Simulation summary

crystal; space group; case; theory; remark; result
tetragonal HfO2 in P42/nmc with Al at 6.25% and Sc at 6.25% of the cation sites and O vacancies at 3.12% of the O sites for charge neutrality; -; stress-free, one quasi-random Hf28Al2Sc2O62 cell; r2SCAN+rVV10; the tetragonal cell is distorted, and is tetragonal only on average; "mean Bader net atomic charge on aluminum 2.58 e; mean Bader net atomic charge on hafnium 2.73 e; mean Bader net atomic charge on scandium 2.13 e; mean Bader net atomic charge on oxygen -1.39 e"
gaseous CF4; -; name: carbon tetrafluoride; binary-encounter-Bethe (BEB) theory on Hartree-Fock orbitals with an ωB97M-V threshold; "not checked against measurements; its ionization threshold is unsure"; "total ionization cross section at an incident electron energy of 500 eV 3.50 Å²; total ionization cross section at an incident electron energy of 1000 eV 2.26 Å²"
CH3CHC* → CH2CHC* + H* on Mo(110); -; -; RPBE//rev-vdW-DF2; -; activation barrier relative to the adsorbed reactant 0.49 eV
lithium- and titanium-codoped wurtzite AlN, with 2.08% and 4.17% of cation sites occupied, respectively; -; stress-free, one quasi-random Al45Ti2LiN48 cell, single domain; r²SCAN; not checked against measurements; "piezoelectric tensor element e33 1.57 C m⁻²; piezoelectric tensor element e31 -0.57 C m⁻²; piezoelectric tensor element e15 -0.28 C m⁻²; clamped-film piezoelectric coefficient e31,f -1.06 C m⁻²"
NH2/NH-terminated amorphous Si3N4 (4.3 NH2/nm², 4.3 NH/nm²); -; "HfCl4 adsorbed on a full inhibitor layer of 2,2,6,6-tetramethyl-3,5-heptanedione (enol) (bound by Hthd + NH2* → C11H19O2* + NH3; 1.7 per nm²), 1.16 nm² cell"; optB88-vdW//r2SCAN+rVV10; "not checked against measurements; one patch of a glass that a learned potential made; the slab has a lower form"; adsorption energy for molecular (undissociated) adsorption, negative if favorable -0.56 eV
gaseous SiH(vinyl)⁺; -; doublet, cation of: hydrido(vinyl)silicon; ωB97X-D3(BJ); -; "net Hirshfeld charge on the Si atom 0.74 e; Hirshfeld net atomic charge of the lone H substituent at the central Si 0.02 e; Hirshfeld partial charge on the CH=CH2 group 0.24 e; spin population (Hirshfeld) of the silicon atom 0.79; Hirshfeld spin population of the monatomic H ligand on the central Si 0.10; vinyl ligand spin population (Hirshfeld analysis) 0.12"
amorphous Al2O3 surface bearing 7.2 OH groups per nm²; -; "reaction O-H* + Mo(PhEt)2 → O-Mo(PhEt)(PhEt·H)* (Mo(PhEt)2 = bis(ethylbenzene)molybdenum) at a full inhibitor layer of (dimethylamino)trimethylsilane (bound by SiMe3(NMe2) + H* → SiC3H9* + C2H7N; 2.7 per nm²), 1.11 nm² cell"; r2SCAN+rVV10; "not checked against measurements; a spectator ligand has slipped on or left its metal; one patch of a glass that a learned potential made; the slab has a lower form"; "transition-state level, with the zero of energy at the separated reactants 3.49 eV; change in transition-state energy on inhibition, inhibited minus uninhibited, most favourable site on each surface 3.22 eV; ΔE_r for forming the adsorbed products from the non-interacting reactants 2.36 eV"
α-cristobalite SiO2(101) surface with 4.9 single silanol groups per nm²; -; "band of the Hf-O stretch of OH bonded to Hf (mixed with the motion of the slab's own bonds; the highest in wavenumber of 3 such; one mode per cell) at the reacting site before the step Hf-O-H* + HfCl4 → Hf-O-HfCl3* + HCl (earlier: HfCl4 binds at O-H and loses Cl as HCl, then H2O replaces the grafted group's Cl with OH, releasing HCl (three times)), 1.6 nm² cell"; rev-vdW-DF2; "such values missed their lab check in r2SCAN+rVV10; less sure, as it couples to atoms that were held"; harmonic wavenumber 682 cm⁻¹
rutile germanium dioxide; -; tungsten substituting for germanium, in its lowest form at each charge; r²SCAN; not checked against measurements; V_rel (q = 0) 7.4 Å3
gaseous ZrF4(C2H4); -; name: (ethylene)tetrafluorozirconium; ωB97X-D3(BJ); -; "min. Zr-F distance (centre to ligand) 1.899 Å; longest Zr–F distance from the central atom to a ligand 1.912 Å; distance between the central Zr atom and a coordinating C atom 2.982 Å; smallest C2H4-Zr-F angle 75 degrees; largest C2H4-Zr-F angle 176 degrees; smallest angle subtended at zirconium by two bonded fluorine atoms 101 degrees"
oxidative addition Mo(CO)5(g) + SiH2Cl2(g) → MoH(SiHCl2)(CO)5(g); -; -; r2SCAN-D4//ωB97X-D3(BJ); "the same calculation in ωB97M-V missed its lab check on transition metals' reaction enthalpies; the bond is only partly broken in the product"; enthalpy of reaction at 298 K -71.7 kJ/mol
ionizing collision of an electron with a free SF6 molecule producing SF5 + F⁺ + 2e; -; -; ωB97M-V//ωB97X-D3(BJ); not checked against measurements; reaction threshold energy from thermochemistry at 0 K 21.80 eV
sodium- and aluminum-codoped wurtzite ZnO, with 16.7% and 16.7% of cation sites occupied, respectively; -; stress-free, one quasi-random Zn32Na8Al8O48 cell; LDA; not checked against measurements; "ε_11^S (static, ⊥ c) 8.81; static dielectric tensor component ε_33 at fixed strain 9.37"
Pt (platinum); Fm-3m; B_{i} migration, at the highest saddle for diffusion in three dimensions, B next to 4 Pt; r²SCAN; run without spin, though r2SCAN would give the crystal moments; "B Bader charge 1.21 e; B Bader volume 3.9 Å3"
amorphous InGaZnO4; -; "O atom (neighbours Ga at 1.82 Å (which has 4 O), Ga at 1.84 Å (4 O), Zn at 2.05 Å (6 O); 2.88 Å from the defect) at an O vacancy (charge 0; the missing O was bonded to 2 Ga and 1 Zn; nearest metals Ga at 1.1 Å, Zn at 2.1 Å, Ga at 2.8 Å, Ga at 3.0 Å and Ga at 3.2 Å), 1 eV broadening, energy scale calibrated to ZnO's measured peak"; r2SCAN with half a core hole; "not checked against measurements; a learned potential made the glass"; "X-ray absorption cross-section σ at O K-edge peak 1 of 3 0.66 Mb; O K-edge XANES peak height (absolute cross section, 2nd of 3 peaks) 1.06 Mb; σ_abs at the 3rd of 3 O K-edge peaks 0.97 Mb"
Hf(NH3)I3(ad) → Hf(NH2)(HI)I2(ad) on HfN(100) (Hf/N-terminated); -; -; RPBE//rev-vdW-DF2; "this method puts whole depositions too far uphill; the program warned about an electronic state"; energy change of the surface reaction, each species adsorbed on its own 0.92 eV